{"formula": "vertical Mo₀.₇₅W₀.₂₅Te₂/WSSe heterostructure of monolayers", "xc": "r2SCAN+rVV10 with HSE06 band edges", "remark": "this method failed a lab check: barrier for holes", "valence band offset ΔEv (positive if lower in Mo₀.₇₅W₀.₂₅Te₂) [eV]": -0.215}
{"formula": "monolayer WSSe (S side down) on Cu(110)", "xc": "r2SCAN+rVV10 with HSE06 band edges", "remark": "this method failed a lab check: a barrier's change between two contacts, against spectra", "electron barrier height [eV]": 0.437, "hole barrier height [eV]": 1.49}